InGa3Sb3As in Amm2, orthorhombic was studied in GGA-PBE, where its theoretical band gap equals 0.0 eV.

Within GFN1-xTB (tight binding), ordered Ge0.75Si0.25 in P-6m2, hexagonal (-1% uniaxial deformation along [0001]) (remark: doubtful: the gap is so narrow that the bands may be crossed or inverted) is found to have a theoretical min. direct gap of 0.478 eV.

Within GFN1-xTB (tight binding), NbMoS2Se2 in P3m1 is found to have a mean atomic volume of 18 Å³ per atom.

Within WC, GaSi2 in P-3m1, trigonal is found to have a mean atomic volume of 16 Å³ per atom.

Within PW91, NbNi9Ga2 in P4/mmm, tetragonal (-2% biaxial strain parallel to (001)) (remark: doubtful: the average over energy may be far from the value at the Fermi level itself, and can even change the other way) is found to have a density of states N(E) averaged over approximately EF ± 0.4 eV of 0.535 states/eV per atom.

Within GGA-PBEsol, ScInAl2N4 in I-4, tetragonal is found to have a static dielectric constant κ of 11.

Mo4AlS8 in F-43m was studied in LDA, where its density of states N(E) averaged over approximately EF ± 0.4 eV equals 0.535 states/eV per atom.

Within GGA-PBE, a freestanding sheet of CrTaSe4 (uniaxially strained by +1.6% along a shortest lattice vector) is found to have a net magnetic moment μ of 0.4 μB/atom.

Within GGA-PBEsol, layered perovskite Sr2MoO4 (+1.5% biaxial strain parallel to (001)) is found to have a mean atomic volume of 14 Å³ per atom.

ordered Cd0.5Hg0.5Te in P3m1, trigonal (+1% biaxial strain parallel to (0001)) was studied in HSE06, where its theoretical min. direct gap equals 0.320 eV.

K2Ge2Cl3Br3 in P-4m2, tetragonal (in the Rb2Ge2Cl3Br3 lattice) was studied in LDA, where its theoretical min. direct gap equals 0.168 eV.

Na5Cr2Ni4O12 in P-1, triclinic was studied in PBE+U, where its net magnetic moment μ equals 0.4 μB/atom.